r²SCAN predicts that InTi4SbN2 in #187 has a mean density of states in a window of roughly ±0.2 eV centred on EF of 0.655 states/eV per atom.
HSE predicts that the (110) face of GaAu2Zr in #225 (slab thickness = 11.6 Å) (remark: doubtful: it includes the strain energy of another functional's geometry) has a specific surface energy of 1.17 J/m².
HSE predicts that a (100)-oriented film of CuBaSF (thickness of about 8 Å, with substitution of the outermost F by H) has a calculated band gap of 2.75 eV.
HSE predicts that the (001) surface of Hf2N in Pnnm (8.0 Å film) has a calculated band gap of 0.00 eV.
r2SCAN+SOC gives BiTi4N2S in #187 a mean density of states in a window of roughly ±0.2 eV centred on EF of 0.501 states/eV per atom.
GGA-PBEsol gives the (11-20) face of BiCoTlCl6 in #149 (slab thickness = 10.0 Å) an electron affinity (EA) of 5.48 eV.
HSE gives B substituting for Cu in BaCu2O2 in I41/amd (1 in 12) a calculated largest Eg near the Fermi energy of 1.760 eV and a calculated electronic gap between occupied and empty levels of 1.760 eV.
PET-OMat-S (machine-learned potential) predicts that Al2Mn2SiGe in #74 has a polycrystalline shear modulus in the Voigt-Reuss-Hill approximation of 64.49 GPa, an aggregate Young's modulus Y (VRH) of 165.7 GPa, a largest normal-mode wavenumber at the simulation cell's Brillouin-zone center of 387.4 1/cm, a ΔH_mix relative to MnAlGe (P4/nmm) and MnAlSi (P4/nmm) of 5.397 meV/atom, a polycrystalline Poisson's ratio ν (Hill average) of 0.284 and a polycrystalline P-wave velocity of 6.479 km s⁻¹.
GGA-PBEsol gives the neutral Ga_In defect (next to 1 As and 3 N) in GaInNAs in #8 (32 atoms per supercell, pure elements as reference) a ΔEf of -0.10 eV.
rev-vdW-DF2 predicts that Nb2PdS6 in #12 has a ΔHf of -0.98 eV atom⁻¹.
optB88-vdW gives the Ga_S defect (site 2 of 3) in HfS3 in #11 (site fraction 1/24) (remark: doubtful: it includes the strain energy of another functional's geometry) a ΔE_sub of 1.00 eV.
GGA-PBEsol gives the Ga_Zn defect in Zn2Ca2Sr in #127 (site fraction 1/12) a mean density of states in a window of roughly ±0.4 eV centred on EF of 0.817 states/eV per atom.